Simulation summary

Formula & Case & Theory & Remark & Result \\
\hline
one H2 molecule on free-standing graphene with a divacancy & noncovalently adsorbed & r2SCAN+rVV10 & the molecule can also react with the sheet & d(COM–sheet mid-plane) 2.77 Å; in-plane separation between the molecular center of mass (COM) and the center of the defect 0.04 Å; acute angle between the molecule's axis and the sheet's normal 82 degrees; Bader charge of the molecule 0.00 e; shortest interatomic distance between the molecule's hydrogen and the sheet's carbon 3.06 Å; H-H bond length in the molecule 0.744 Å \\
one CO molecule on free-standing monolayer h-BN with a triangular nine-atom hole (six B and three N) whose 9 rim atoms each carry one H & in its physisorption well on the way in & r2SCAN+rVV10 & - & d(COM–sheet mid-plane) 1.84 Å; in-plane separation between the molecular center of mass (COM) and the center of the defect 1.58 Å; angle between the line from the molecule's O to its C and the normal that points away from the sheet 115 degrees; Bader charge of the molecule -0.01 e; shortest interatomic distance between the molecule's carbon and the sheet's nitrogen 3.21 Å; shortest interatomic distance between the molecule's carbon and the sheet's hydrogen 2.85 Å \\